Simulation summary

r2SCAN meta-GGA run on Pt6Y2Si (space group C2/m, #12) finished: density of states within about 0.2 eV of the Fermi energy = 0.365 states/eV per atom
r2SCAN meta-GGA run on Pt6Ba2GeAs(11-20) surface (space group R-3m, #166), 10.0 Å thin film finished: workfunction = 4.3 eV